Computed values

[DFT-PBEsol] trigonal BaTaSbO6 [P312, #149], (11-20) face, 8.1 Å slab: nearest-neighbor distance averaged over all atoms = 2.006 angstrom, distance between the top and bottom atomic planes of the slab = 7.525 angstrom, closest atom–atom distance = 1.789 angstrom
[DFT-PBEsol] tetragonal LiBi [P4/mmm, #123], (110) face, 9.4 Å slab: nearest-neighbor distance averaged over all atoms = 3.029 angstrom, distance between the top and bottom atomic planes of the slab = 6.877 angstrom, closest atom–atom distance = 3.001 angstrom
[DFT-PBEsol] trigonal InAl3N4 [P3m1, #156], (11-20) face, 4.8 Å slab: nearest-neighbor distance averaged over all atoms = 1.866 angstrom, distance between the top and bottom atomic planes of the slab = 3.679 angstrom, closest atom–atom distance = 1.792 angstrom
[DFT-PBE] Na2Au3, (100)-cut slab, roughly 7 Å in thickness, outermost Au sites occupied by Ni: nearest-neighbor distance averaged over all atoms = 2.635 angstrom, thickness excluding van der Waals radii = 4.186 angstrom, separation between a replacement atom and the closest atom in the rest of the thin film = 2.493 angstrom
[DFT-PBEsol] zinc-blende CdS [F-43m], (110) surface, 8.3 Å film: nearest-neighbor distance averaged over all atoms = 2.472 angstrom, distance between the top and bottom atomic planes of the slab = 6.555 angstrom, closest atom–atom distance = 2.457 angstrom
[DFT (LDA)] tetragonal zirconium monosulfide (ZrS) [P4/nmm, #129], (001) face, 21.4 Å slab: nearest-neighbor distance averaged over all atoms = 2.557 angstrom, distance between the top and bottom atomic planes of the slab = 19.21 angstrom, closest atom–atom distance = 2.510 angstrom
[DFT-PBEsol] cubic niobium (Nb) [Im-3m, #229], (311) face, 4.5 Å slab: nearest-neighbor distance averaged over all atoms = 2.616 angstrom, distance between the top and bottom atomic planes of the slab = 3.429 angstrom, closest atom–atom distance = 2.593 angstrom
[DFT-PBEsol] Ni2Cu5 [C2/m], (100) surface, 4.1 Å film: nearest-neighbor distance averaged over all atoms = 2.403 angstrom, distance between the top and bottom atomic planes of the slab = 3.367 angstrom, closest atom–atom distance = 2.361 angstrom
[DFT-PBEsol] rocksalt indium arsenide [Fm-3m, #225], (001) face, 11.3 Å slab: nearest-neighbor distance averaged over all atoms = 2.768 angstrom, distance between the top and bottom atomic planes of the slab = 8.631 angstrom, closest atom–atom distance = 2.763 angstrom
[PBE+D3(BJ)] monoclinic FeNbSe4 [Cm, #8], two-dimensional (2D) nanosheet, 5 ML (remark: doubtful): nearest-neighbor distance averaged over all atoms = 2.439 angstrom, thickness excluding van der Waals radii = 28.40 angstrom, average layer-to-layer distance = 6.249 angstrom
[DFT-PBEsol] trigonal GeSi3C3Sn [P3m1, #156], (11-20) face, 8.4 Å slab: nearest-neighbor distance averaged over all atoms = 1.949 angstrom, distance between the top and bottom atomic planes of the slab = 8.139 angstrom, closest atom–atom distance = 1.760 angstrom
[DFT-PBE] tetragonal BaSrO2 [P4/mmm, #123], (110) face, 5.4 Å slab: nearest-neighbor distance averaged over all atoms = 2.477 angstrom, distance between the top and bottom atomic planes of the slab = 2.881 angstrom, closest atom–atom distance = 2.358 angstrom
[DFT-PBE] trigonal CdZnTe2 [P3m1, #156], (11-20) face, 6.8 Å slab: nearest-neighbor distance averaged over all atoms = 2.683 angstrom, distance between the top and bottom atomic planes of the slab = 5.029 angstrom, closest atom–atom distance = 2.610 angstrom
[r2SCAN+D3(BJ)] monoclinic Sb4Se3Te3 [Pm, #6], two-dimensional (2D) nanosheet, layer number N = 1: nearest-neighbor distance averaged over all atoms = 2.837 angstrom, thickness excluding van der Waals radii = 7.397 angstrom, lattice parameter along the a axis = 4.135 angstrom, lattice parameter b = 7.173 angstrom
[DFT-PBE] Si2P2O [Cmc21], (010) surface, 12.7 Å film: nearest-neighbor distance averaged over all atoms = 1.884 angstrom, distance between the top and bottom atomic planes of the slab = 11.20 angstrom, closest atom–atom distance = 1.667 angstrom
[DFT-PBEsol] hexagonal LaY [P-6m2, #187], (11-20) face, 5.4 Å slab: nearest-neighbor distance averaged over all atoms = 3.414 angstrom, distance between the top and bottom atomic planes of the slab = 3.661 angstrom, closest atom–atom distance = 3.403 angstrom
[DFT-PBE] monoclinic GeSi3C4 [Cm, #8], (010) face, 7.1 Å slab: nearest-neighbor distance averaged over all atoms = 1.743 angstrom, distance between the top and bottom atomic planes of the slab = 8.392 angstrom, closest atom–atom distance = 1.321 angstrom
[DFT-PBEsol] tetragonal CoCu2 [I4/mmm, #139], (001) face, 11.0 Å slab: nearest-neighbor distance averaged over all atoms = 2.449 angstrom, distance between the top and bottom atomic planes of the slab = 9.062 angstrom, closest atom–atom distance = 2.449 angstrom
[DFT-PBE] orthorhombic PtPdAuIn [Pmm2, #25], (110) face, 9.5 Å slab: nearest-neighbor distance averaged over all atoms = 2.796 angstrom, distance between the top and bottom atomic planes of the slab = 7.597 angstrom, closest atom–atom distance = 2.742 angstrom
[DFT-PBEsol] rhombohedral In5PAs4 [R3m, #160], (11-20) face, 4.3 Å slab: nearest-neighbor distance averaged over all atoms = 2.560 angstrom, distance between the top and bottom atomic planes of the slab = 2.763 angstrom, closest atom–atom distance = 2.485 angstrom
[DFT-PBEsol] dhcp cobalt, (0001) face, 4.0 Å slab: nearest-neighbor distance averaged over all atoms = 2.362 angstrom, distance between the top and bottom atomic planes of the slab = 1.889 angstrom, closest atom–atom distance = 2.362 angstrom
[DFT-PBEsol] orthorhombic HfWCo [Fmmm, #69], (110) face, 6.4 Å slab: nearest-neighbor distance averaged over all atoms = 2.511 angstrom, distance between the top and bottom atomic planes of the slab = 4.915 angstrom, closest atom–atom distance = 2.450 angstrom
[DFT-PBE] FeCoB2 [P21/m], (010) surface, 9.0 Å film: nearest-neighbor distance averaged over all atoms = 1.934 angstrom, distance between the top and bottom atomic planes of the slab = 7.427 angstrom, closest atom–atom distance = 1.774 angstrom
[DFT-PBE] InAl3P4 [P3m1], (11-20) surface, 4.0 Å film: nearest-neighbor distance averaged over all atoms = 2.339 angstrom, distance between the top and bottom atomic planes of the slab = 2.688 angstrom, closest atom–atom distance = 2.309 angstrom
[PBE+D3(BJ)] monoclinic SnSSe [P2/m, #10], two-dimensional (2D) nanosheet, 5 ML: nearest-neighbor distance averaged over all atoms = 2.637 angstrom, thickness excluding van der Waals radii = 27.02 angstrom, average layer-to-layer distance = 5.942 angstrom
[DFT-PBE] TiSiO4 [Cmmm], (100) surface, 12.6 Å film: nearest-neighbor distance averaged over all atoms = 1.794 angstrom, distance between the top and bottom atomic planes of the slab = 12.20 angstrom, closest atom–atom distance = 1.692 angstrom
[DFT-PBE] monoclinic HfTiS4 [Pc, #7], (010) face, 11.9 Å slab: nearest-neighbor distance averaged over all atoms = 2.403 angstrom, distance between the top and bottom atomic planes of the slab = 11.05 angstrom, closest atom–atom distance = 2.256 angstrom
[DFT-PBE] trigonal MnPtTe2 [P-3m1, #164], (10-10) face, 14.8 Å slab: nearest-neighbor distance averaged over all atoms = 2.771 angstrom, distance between the top and bottom atomic planes of the slab = 13.78 angstrom, closest atom–atom distance = 2.708 angstrom
[DFT-PBE] tetragonal LaIrSi3 [I4mm, #107], (100) face, 8.6 Å slab: nearest-neighbor distance averaged over all atoms = 2.533 angstrom, distance between the top and bottom atomic planes of the slab = 6.505 angstrom, closest atom–atom distance = 2.321 angstrom
[DFT-PBE] LaC2, (110) film, about 14 Å thick, with Y for the outermost La: nearest-neighbor distance averaged over all atoms = 1.730 angstrom, thickness excluding van der Waals radii = 11.06 angstrom, separation between a replacement atom and the closest atom in the rest of the thin film = 2.518 angstrom
[DFT (LDA)] hexagonal molybdenum mononitride (MoN) [P63/mmc, #194], (11-20) face, 4.2 Å slab: nearest-neighbor distance averaged over all atoms = 2.044 angstrom, distance between the top and bottom atomic planes of the slab = 2.673 angstrom, closest atom–atom distance = 2.017 angstrom
[DFT-PBE] CuPt-ordered Ga2PAs [R3m, #160], (11-20) face, 8.0 Å slab: nearest-neighbor distance averaged over all atoms = 2.390 angstrom, distance between the top and bottom atomic planes of the slab = 6.657 angstrom, closest atom–atom distance = 2.353 angstrom